Simulation summary

LiMnIrO6 (P312), (11-20) surface, 10.0 Å film by HISS (remark: doubtful: this k-mesh is coarse for a metal) -> ionization potential 8.50 eV